First-principles data

TiTaO4 [Pc], double counting: following, bands: r2scan, kelvin: 600, wavelength: 633
functional: r2SCAN+DMFT at 600 K with no U on the anions, paramagnetic, at long wavelengths
long-wavelength refractive index from DMFT: 2.43